DFT results

compound	space group	method	density ρ [g/cm³]	energy relative to competing phases [meV atom⁻¹]	cohesive energy E_c [eV atom⁻¹]
Cs2SiCl6	Fm-3m	r²SCAN+rVV10	3.28	-15	3.47
rhombohedral RbSbF6	R-3	r²SCAN+rVV10	4.35	-271	3.95